rhombohedral Bi<sub>2</sub>Se<sub>3</sub> [R-3m, #166], lanthanum on the bismuth site by HSE06 hybrid DFT (remark: this method missed its lab check) => sole stable charge state 0.00 e
zinc blende ZnSe [F-43m, #216], calcium on the zinc site by HSE06 hybrid DFT => sole stable charge state 0.00 e
cubic MgZn<sub>3</sub>Se<sub>4</sub> [P-43m, #215], sulfur on the selenium site, atomically ordered alloy by DD-RSH-CAM => sole stable charge state 0.00 e
wurtzite CdS [P6<sub>3</sub>mc, #186], tellurium on the sulfur site by HSE06 hybrid DFT (remark: a further charge may be stable) => sole stable charge state 0.00 e